Computed values

- BaWS₄ in P2₁/c: r²SCAN+rVV10 single-crystal elastic constant C46 -3.9 GPa
- K₃VBr₆ in R3̄c: r²SCAN+U+rVV10 magnetic moment 0.00 Bohr magnetons per atom